First-principles data

GW (G0W0 from r2SCAN) run on magnesium cyanamide (R-3m) finished: calculated smallest direct gap = 6.900 eV